DFT results

bare monoclinic HfO2(-111), surface Hf atom (bonded to 6 O, and to Cl of the adsorbate; 1.4 Å below the adsorbate-free surface's top heavy atom; one of 4 alike) beside intact adsorbed HfCl4, coverage 0.76 per nm² by r²SCAN+rVV10 (remark: partly dissociated, with a bond stretched by over 18%) => shortest Hf–O bond length 2.08 Å, d_max(Hf–O) 2.17 Å, substrate–adsorbate bond distance d(Hf–Cl) 2.73 Å
wurtzite-type AlN with gadolinium substituted on 33.3% of the cation sites, fully relaxed, single Al32Gd16N48 SQS by r²SCAN+rVV10 => average Z*_Born(Al) for directions perpendicular to c 2.64 e, average Born effective charge of Al, ∥ c 2.74 e, average Z*_Born(Gd) for directions perpendicular to c 3.21 e, average Born effective charge of Gd, ∥ c 3.37 e, average Z*_Born(N) for directions perpendicular to c -2.83 e, average Born effective charge of N, ∥ c -2.95 e
cluster of 4 Sn atoms on Ti(0001), lowest-lying isomer found, unreacted with the support by RPBE (remark: the same calculation in r2SCAN+rVV10 missed its lab check; the slab's magnetism may be an artefact) => energy gain per atom on clustering of isolated adatoms (positive if clustering is favourable) 0.01 eV, single-atom removal energy, referenced to an isolated adatom on the surface -0.02 eV, Eb/n relative to isolated gas-phase atoms (positive = bound) 3.80 eV, splitting energy into 2-atom + 2-atom adsorbed clusters -0.10 eV
gas-phase dissociation GaCpMe2⁻ (rearranged) → GaCpMe⁻ (rearranged) + CH3 by ωB97M-V//ωB97X-D3(BJ) (remark: not checked against measurements) => dissociation energy at 0 K 1.55 eV
Cl in place of one Mo atom 4.1 Å below the Si-terminated Mo3Si(110) surface by r²SCAN+rVV10 on rescaled rev-vdW-DF2 geometries (remark: the same calculation in rev-vdW-DF2 missed its lab check on pure metals) => incorporation energy of Cl in place of Mo (Cl supplied by gaseous HCl minus ½ H2, displaced atom going to crystalline Mo) 4.63 eV
gaseous LaBr by PBE0-D3(BJ) (remark: a ground state's spin is unsure) => dipole moment 4.20 D, HOMO eigenvalue -4.22 eV, calculated energy difference between the LUMO and the HOMO 2.42 eV, zero-point vibrational energy 1.3 kJ mol⁻¹, molar entropy under standard conditions of pressure, 298 K 268 J/(mol K), harmonic frequency of the strongest IR band 225 1/cm
HCl-modified H:Si0.5Ge0.5(100)-(2×1) (0.8 added HCl/nm², originally one H per dimer atom), recoil ejection of GeH2 from the surface, kick along the outward normal to the group GeH2 as a whole, which has 1 Ge-Si and 1 Ge-Ge bonds to the surface and whose Ge lies 1.76 Å below the highest atom, 1.22 nm² cell at 0 K, one trajectory after a recoil of 5.417 eV by r²SCAN molecular dynamics => largest displacement of any substrate atom when the GeH2 fragment breaks free of the surface 0.55 Å
dissociative attachment process e + GaFBr → F⁻ + GaBr in the gas phase by r²SCAN-D4//ωB97X-D3(BJ) (remark: not checked against measurements) => reaction threshold energy from thermochemistry at 0 K 0.05 eV
amorphous Si3N4 with 4.3 NH2 and 4.3 NH per nm², MoO2Cl2 adsorbed on a full inhibitor layer of acetic acid (bound by AcOH + NH2* → C2H3O2* + NH3; 4.3 per nm²), less one molecule per cell,, 1.16 nm² cell by optB88-vdW//r²SCAN+rVV10 (remark: not checked against measurements; one patch of a glass that a learned potential made; the slab has a lower form) => adsorption energy for molecular (undissociated) adsorption, negative if favourable -1.29 eV
wurtzite-type GaN with scandium substituted on 25% of the cation sites, (0001) film, +2% biaxial strain, one Ga36Sc12N48 SQS by r2SCAN (remark: not checked against measurements) => a-axis lattice parameter 3.339 Å, lattice constant c 5.114 Å
gas-phase reaction Pt(CO)3(CNMe) → Pt(CO)2(CNMe) + CO, CNMe: methyl isocyanide by PBE0-D3(BJ) => R(Pt-C_LG) in the reactant, LG = leaving group 1.935 Å, total Wiberg-Mayer bond order to the dissociating ligand 0.73, relaxed force constant of the bond that breaks 229 N/m, Σq_Bader over the atoms of the leaving ligand, reactant state -0.13 e, electronic dissociation energy to frozen fragments 169 kJ mol⁻¹
surface reaction CH3CH(CH3)CH3(a) → CH3C(CH3)CH3(a) + H(a) on the N termination of ε-TaN(10-11) by harmonic transition-state theory on rev-vdW-DF2 (remark: this method missed its lab check on barriers) => log10 kf(200 °C) in s⁻¹ 8.3, log10 kf(300 °C) in s⁻¹ 9.0, log10 kf(400 °C) in s⁻¹ 9.5, log10 of the reverse rate constant in s⁻¹ at 300 °C, per site at unit coverages 4.2, base-10 logarithm of the reactive sticking coefficient at 300 °C -1.3
Bi-doped Si3Ge (P-4m2, 1.5×10²¹ cm⁻³, 4.17% of Si sites substituted), ordered alloy, periodic array of neutral dopants, site beside 2 Si and 2 Ge, at the undoped r2SCAN lattice, site symmetry mm2, no spin-orbit coupling by TASK on r²SCAN geometries (remark: not checked against measurements; another form is close in energy, and other methods may prefer it) => rigid-band Fermi level above the CBM of the pristine host at the same electron density 0.611 eV, DOS at the Fermi level in the rigid-band approximation (undoped host, same electron density) 6.1e+21 per eV per cm³
the gas-phase dissociation SiBrI2⁺ → SiBrI + I⁺ by ωB97M-V//ωB97X-D3(BJ) (remark: not checked against measurements) => dissociation energy at 0 K 4.33 eV
pristine molybdenum (110) substrate, O atom (bonded to S, and to Mo of the surface; one of 2 alike) of intact adsorbed MeSO3H, adsorbed at a surface density of 0.89 × 10¹⁴ per cm² by RPBE ΔSCF on r²SCAN+rVV10 geometries (remark: not checked against measurements; at best metastable, as a reacted form is lower) => core-level O 1s binding-energy shift (relative to O bonded to S in gaseous MeSO3H, after adding the adsorbate-free surface's work function) -0.83 eV
Me-amd* + SiH2* formation from SiH2N(C(CH3)(NCH3))(CH3)* on a (111)-oriented Ir surface, Me-amd: N,N'-dimethylacetamidinate by harmonic transition-state theory on optB88-vdW//rev-vdW-DF2 (remark: the same calculation in rev-vdW-DF2 missed its lab check on barriers) => log10 kf(200 °C) in s⁻¹ 3.6, log10 kf(300 °C) in s⁻¹ 5.3, log10 kf(400 °C) in s⁻¹ 6.6, log10 of the reverse rate constant in s⁻¹ at 300 °C, per site at unit coverages 1.2